Calculated properties

* InGaZnO4 in a low-density amorphous state at 4.75 g/cm³, In atom (bonded to 4 O at 2.02 to 2.12 Å), undefected host, quenched structure no. 3: HSE06 on r²SCAN geometries (remark: such values missed their lab check, which had only other elements; a learned potential made the glass; the sign means little, as η is near 1) C_Q(¹¹⁵In) 283 MHz